Calculated properties

Crystal & Case & Functional & Remark & Result \\
\hline
amorphous In-Ga-Zn oxide (In:Ga:Zn = 2:1:3) & Zn atom (bonded to 4 O; 3.68 Å from the defect) at an O vacancy (charge +2; the missing O was bonded to 2 Ga and 2 Zn; nearest metals Ga at 2.1 Å, Zn at 2.2 Å, Zn at 2.4 Å, Ga at 2.4 Å and Zn at 3.2 Å) & r2SCAN meta-GGA & such values missed their lab check; a learned potential made the glass & C_Q(⁶⁷Zn) 16.3 MHz; EFG asymmetry parameter η 0.35 \\
gaseous AlMe3(NHMe2) & name: (dimethylamine)trimethylaluminium & G0W0@ωB97X-D3(BJ)//ωB97X-D3(BJ) & not checked against measurements & IE of occupied level 2, numbered from the top with degenerate levels merged 10.8 eV; IE of occupied level 3, numbered from the top with degenerate levels merged 12.8 eV; IE of occupied level 4, numbered from the top with degenerate levels merged 13.1 eV; IE of occupied level 5, numbered from the top with degenerate levels merged 14.3 eV; IE of occupied level 6, numbered from the top with degenerate levels merged 15.0 eV; IE of occupied level 7, numbered from the top with degenerate levels merged 16.3 eV \\